First-principles data

Q: What does PBE+D3 give for Bi2Sb2Te3S3 (Cm) (remark: doubtful: it includes the strain energy of another functional's geometry)?
A: The ΔH_mix relative to BiSbTe3 (R3m) and BiSbS3 (R3m) is 35.38 meV/atom.